reduced-density amorphous InGaZnO4 (ρ = 5.53 g cm⁻³), O atom (bonded to 1 In, 1 Ga and 2 Zn; 3.27 Å from the defect) at an O vacancy (charge +2; the missing O was bonded to 2 In and 1 Ga; nearest metals In at 2.5 Å, Ga at 3.0 Å, In at 3.0 Å, Zn at 3.1 Å and In at 3.3 Å) by HSE06 on r²SCAN geometries (remark: such values missed their lab check; a learned potential made the glass) => NQCC C_Q for ¹⁷O 2.71 MHz